According to r2SCAN+rVV10, Rb2GeF4Br2 (I4/mmm) has a volume of 24.1 Å³ per atom.
According to GGA-PBEsol, K2Au2SeS (Pmc21) has a volume of 31.7 Å³ per atom.
At the GGA-PBEsol level, Ti6Zn2As (P-62m) shows a volume of 15.8 Å³ per atom.
According to MACE-MPA-0 (machine-learned potential), LaPd2Ga (R-3m) has a volume of 21.3 Å³ per atom.